DFT results

According to DFT-r2SCAN, the (11-20) surface of RuRh2 (space group P-3m1) (5.3 Å film) has a mean distance to the nearest neighbour of 2.535 Å, a distance between the film's outermost nuclei of 3.796 Å and a shortest distance between two atoms of 2.531 Å.
According to DFT-PBEsol, a (0001)-oriented surface of Eu (space group No. 194) (12.2 Å film) has a mean distance to the nearest neighbour of 3.721 Å, a distance between the film's outermost nuclei of 9.075 Å and a shortest distance between two atoms of 3.721 Å.
According to DFT-r2SCAN, a (001)-oriented surface of TaSi (space group No. 198) (5.0 Å film) has a mean distance to the nearest neighbour of 2.600 Å, a distance between the film's outermost nuclei of 3.158 Å and a shortest distance between two atoms of 2.593 Å.
At the DFT-HSE06 level, a (010)-oriented surface of PbSnSTe (space group No. 8) (4.3 Å film) shows a mean distance to the nearest neighbour of 2.717 Å, a distance between the film's outermost nuclei of 2.394 Å and a shortest distance between two atoms of 2.561 Å.
According to DFT-r2SCAN, a (110)-oriented surface of LaCu2F6 (space group No. 12) (11.1 Å film) has a mean distance to the nearest neighbour of 2.032 Å, a distance between the film's outermost nuclei of 9.975 Å and a shortest distance between two atoms of 1.917 Å.
According to DFT-r2SCAN, a (100)-oriented surface of Sr2PtZn (space group No. 11) (17.3 Å film) has a mean distance to the nearest neighbour of 2.857 Å, a distance between the film's outermost nuclei of 15.40 Å and a shortest distance between two atoms of 2.574 Å.
At the DFT-r2SCAN level, the (11-20) surface of CsNaCd2Sb2 (space group P-3m1) (9.7 Å film) shows a mean distance to the nearest neighbour of 3.059 Å, a distance between the film's outermost nuclei of 8.171 Å and a shortest distance between two atoms of 2.817 Å.
At the DFT-PBEsol level, a thin (001)-oriented layer of BaCuSe2 (about 9 Å thick (on the ordered crystal's own axes), with Te for the outermost Se) shows a mean distance to the nearest neighbour of 2.747 Å, a height between the outermost atoms of 7.272 Å and a distance from a replaced site to the nearest atom of the rest of the film of 2.551 Å.
According to DFT-r2SCAN, a (100)-oriented surface of AlSnS2 (space group No. 140) (11.7 Å film) has a mean distance to the nearest neighbour of 2.398 Å, a distance between the film's outermost nuclei of 9.953 Å and a shortest distance between two atoms of 2.272 Å.
At the DFT-r2SCAN level, a (11-20)-oriented surface of Cu6InSn (space group No. 187) (8.1 Å film) shows a mean distance to the nearest neighbour of 2.505 Å, a distance between the film's outermost nuclei of 7.397 Å and a shortest distance between two atoms of 2.409 Å.
At the DFT-r2SCAN level, a (11-20)-oriented surface of Ag2AuIn (space group No. 156) (6.0 Å film) shows a mean distance to the nearest neighbour of 2.762 Å, a distance between the film's outermost nuclei of 5.223 Å and a shortest distance between two atoms of 2.638 Å.
According to DFT-PBEsol, a (100)-oriented surface of NdRh2Ge2 (space group No. 139) (4.1 Å film) has a mean distance to the nearest neighbour of 2.494 Å, a distance between the film's outermost nuclei of 2.580 Å and a shortest distance between two atoms of 2.389 Å.
According to DFT-r2SCAN, a (11-20)-oriented surface of La6NbO12 (space group No. 148) (10.2 Å film) has a mean distance to the nearest neighbour of 2.186 Å, a distance between the film's outermost nuclei of 9.609 Å and a shortest distance between two atoms of 1.907 Å.
According to DFT-PBEsol, a (001)-oriented surface of UPt (space group No. 63) (9.9 Å film) has a mean distance to the nearest neighbour of 2.613 Å, a distance between the film's outermost nuclei of 7.884 Å and a shortest distance between two atoms of 2.598 Å.
According to DFT-r2SCAN, a (0001)-oriented surface of Ti2Mo5 (space group No. 166) (6.4 Å film) has a mean distance to the nearest neighbour of 2.573 Å, a distance between the film's outermost nuclei of 4.903 Å and a shortest distance between two atoms of 2.451 Å.
At the DFT-r2SCAN level, a (100)-oriented surface of CaRuRhC2 (space group No. 119) (3.7 Å film) shows a mean distance to the nearest neighbour of 2.021 Å, a distance between the film's outermost nuclei of 2.357 Å and a shortest distance between two atoms of 1.872 Å.
According to DFT-r2SCAN, the (101) surface of CaTaIr (space group P4/nmm) (11.2 Å film) has a mean distance to the nearest neighbour of 2.739 Å, a distance between the film's outermost nuclei of 10.44 Å and a shortest distance between two atoms of 2.413 Å.
According to DFT-r2SCAN, a (100)-oriented surface of Cu2SiSe3 (space group No. 44) (11.7 Å film) has a mean distance to the nearest neighbour of 2.304 Å, a distance between the film's outermost nuclei of 10.39 Å and a shortest distance between two atoms of 2.227 Å.
According to DFT-r2SCAN, a (110)-oriented surface of Pd3CuGa2 (space group No. 123) (6.6 Å film) has a mean distance to the nearest neighbour of 2.559 Å, a distance between the film's outermost nuclei of 4.744 Å and a shortest distance between two atoms of 2.495 Å.
According to DFT-r2SCAN, a (001)-oriented surface of CoPd2 (space group No. 139) (5.5 Å film) has a mean distance to the nearest neighbour of 2.603 Å, a distance between the film's outermost nuclei of 3.528 Å and a shortest distance between two atoms of 2.603 Å.
At the DFT-PBEsol level, a (100)-oriented surface of Ti3Sn2N5 (space group No. 12) (20.0 Å film) shows a mean distance to the nearest neighbour of 2.003 Å, a distance between the film's outermost nuclei of 22.36 Å and a shortest distance between two atoms of 1.863 Å.
According to DFT-r2SCAN, a (100)-oriented surface of CaNi4Sb2 (space group No. 136) (7.5 Å film) has a mean distance to the nearest neighbour of 2.482 Å, a distance between the film's outermost nuclei of 7.801 Å and a shortest distance between two atoms of 2.335 Å.
At the DFT-r2SCAN level, a (110)-oriented surface of Y5NiAu4 (space group No. 123) (5.0 Å film) shows a mean distance to the nearest neighbour of 2.812 Å, a distance between the film's outermost nuclei of 2.621 Å and a shortest distance between two atoms of 2.578 Å.
According to HSE06+D3, a 2D slab of GaTe (space group No. 166) (3 layers) has a mean distance to the nearest neighbour of 2.553 Å, a height between the outermost atoms of 22.14 Å and a mean spacing of the layers of 8.601 Å.
According to DFT-PBEsol, a (001)-oriented surface of YZn2Ge2 (space group No. 63) (7.9 Å film) has a mean distance to the nearest neighbour of 2.621 Å, a distance between the film's outermost nuclei of 6.248 Å and a shortest distance between two atoms of 2.463 Å.
At the DFT-r2SCAN level, a (111)-oriented surface of Sc6In2N (space group No. 225) (20.6 Å film) shows a mean distance to the nearest neighbour of 2.413 Å, a distance between the film's outermost nuclei of 18.25 Å and a shortest distance between two atoms of 2.179 Å.
According to DFT-HSE06, a (010)-oriented surface of Pb5S2SeTe2 (space group No. 12) (8.7 Å film) has a mean distance to the nearest neighbour of 2.830 Å, a distance between the film's outermost nuclei of 7.279 Å and a shortest distance between two atoms of 2.719 Å.
At the DFT-r2SCAN level, a (100)-oriented surface of LaCo2Ga5 (space group No. 71) (4.0 Å film) shows a mean distance to the nearest neighbour of 2.417 Å, a distance between the film's outermost nuclei of 2.128 Å and a shortest distance between two atoms of 2.336 Å.
At the DFT-r2SCAN level, a (100)-oriented surface of Hf2IrSi2 (space group No. 127) (9.3 Å film) shows a mean distance to the nearest neighbour of 2.550 Å, a distance between the film's outermost nuclei of 8.293 Å and a shortest distance between two atoms of 2.381 Å.
At the DFT-r2SCAN level, a (110)-oriented surface of TiTaMn (space group No. 107) (10.7 Å film) shows a mean distance to the nearest neighbour of 2.510 Å, a distance between the film's outermost nuclei of 8.493 Å and a shortest distance between two atoms of 2.477 Å.
At the DFT-r2SCAN level, a (100)-oriented surface of La4Cu2O (space group No. 139) (7.4 Å film) shows a mean distance to the nearest neighbour of 2.637 Å, a distance between the film's outermost nuclei of 5.323 Å and a shortest distance between two atoms of 2.493 Å.
At the DFT-r2SCAN level, a (11-20)-oriented surface of MgAcReO6 (space group No. 149) (7.9 Å film) shows a mean distance to the nearest neighbour of 1.896 Å, a distance between the film's outermost nuclei of 7.623 Å and a shortest distance between two atoms of 1.737 Å.